{"formula": "Tl2Ac2NpS6", "sg": "C2/m", "xc": "r2SCAN+rVV10", "net moment [μB/atom]": 0.0}
{"formula": "CsCa2Cr2H11", "sg": "No. 139", "xc": "r²SCAN", "net moment [μB/atom]": 0.0}
{"formula": "FrMnAlF6", "sg": "No. 74", "xc": "r2SCAN+U", "net moment [μB/atom]": 0.0}
{"formula": "CrV3(PO4)6", "sg": "No. 146", "xc": "r2SCAN+U", "net moment [μB/atom]": 0.1}
{"formula": "NbMnB", "sg": "No. 51", "xc": "r²SCAN", "net moment [μB/atom]": 0.4}
{"formula": "Li2MnPtO6", "sg": "No. 5", "xc": "r²SCAN", "net moment [μB/atom]": 0.1}
{"formula": "Ce2AgP2N", "sg": "No. 12", "xc": "r²SCAN", "net moment [μB/atom]": 0.0}
{"formula": "LiLaNpO5", "sg": "C2/c", "xc": "r²SCAN", "net moment [μB/atom]": 0.0}
{"formula": "Ti2Mn", "sg": "No. 140", "xc": "r²SCAN", "net moment [μB/atom]": 0.2}
{"formula": "CuInO3", "sg": "No. 160", "xc": "r²SCAN", "net moment [μB/atom]": 0.0}
{"formula": "Bi4Ru2O11", "sg": "No. 2", "xc": "r²SCAN", "net moment [μB/atom]": 0.0}
{"formula": "Zr2FeNiIr2Al2", "sg": "No. 115", "xc": "r²SCAN", "net moment [μB/atom]": 0.0}
{"formula": "La11Fe4Ge6", "sg": "No. 12", "xc": "r²SCAN", "net moment [μB/atom]": 0.1}
{"formula": "MnCrF5", "sg": "No. 15", "xc": "r2SCAN+U", "net moment [μB/atom]": 1.1}
{"formula": "HfTi2Ga2", "sg": "P4/mbm", "xc": "r²SCAN", "net moment [μB/atom]": 0.0}
{"formula": "BaGd2CoO5", "sg": "No. 71", "xc": "r2SCAN+U", "net moment [μB/atom]": 0.0}